DFT results

Formula; Symmetry; Case; Theory; Remark; Result
AlN(10-10) surface with one NH2 bonded to each topmost Al atom and one H to each topmost N atom; -; "reaction N-AlMe2* + H → N-AlMe(CH2)* + H2 (hydrogen abstraction by a radical; following N-H* + AlMe3 → N-AlMe2* + CH4; the grafted Al is bonded to one N and one NH2 of the surface), A_cell = 0.93 nm²"; r2SCAN+rVV10; "not checked against measurements; no other adsorption site was searched"; adsorption energy prior to reaction (negative values indicate binding) -0.07 eV
4H-silicon carbide; -; magnesium–magnesium defect pair (MgSi–MgSi), 4H polytype, charge -1, C1 but nearly Cs symmetry, local vibrational mode: the highest of 3, mostly of atoms other than the defect's Mg, in a phonon gap; DFT (r2SCAN); "its lab check passed, but had no case like this; the ground state's spin is unsure; a nearby empty level may soften the modes too much"; "change in harmonic vibrational wavenumber when magnesium-26 replaces magnesium-24 in the defect center -1.3 cm^-1; ¹²C→¹³C isotope shift of the harmonic frequency for one C atom 2.06 Å from the defect's Mg -17.5 cm^-1"
N on O's site in amorphous In-Ga-Zn oxide (In:Ga:Zn = 2:1:1); -; at an O site originally bonded to In at 2.02 Å, In at 2.06 Å, In at 2.12 Å; hybrid DFT (HSE06); "a learned potential made the glass; not checked against measurements, and a related check on crystals missed; the RPA puts such levels lower in energy; one site in one model"; transition level (1+/1-) below Ec 0.47 eV
zinc-blende GaAs; F-43m; P migration by the vacancy mechanism, path: the lowest for long-range travel, on As's site, paired with a vacancy of As, charge +1; DFT (PBEsol); -; activation energy for migration 2.22 eV